DFT results

At the DFT (r2SCAN) level, orthorhombic HfZrMn₃Ge₄ (space group Fmm2, #42) (remark: doubtful: it includes the strain energy of another functional's geometry) shows a mixing energy relative to Hf₂Mn₃Ge₄ and Zr₂Mn₃Ge₄ in the Fmmm structure of 0.338 meV/atom.